First-principles data

When monoclinic Cu₂HgGeSSe₃ in Cm is calculated with r²SCAN+SOC, the volume is 22.3 Å³ per atom. We ran r2SCAN meta-GGA on Ag4SiGeTe6 in Cm and found that its formation energy is -0.09 eV per atom. When Mg3Rh2PdIn3 in P-62m is calculated with GGA-PBEsol, the bulk modulus is 103 GPa. When GaAlB2N4 in Pm (+1.5% biaxial strain in the (010) plane) is calculated with r2SCAN meta-GGA, the lattice constant a is 4.691 Å, the lattice constant b is 2.810 Å, the lattice constant c is 5.114 Å, the density is 4.294 g/cm³, the mean distance to the nearest neighbour is 1.679 Å and the shortest distance from N to its first shell of neighbours is 1.561 Å.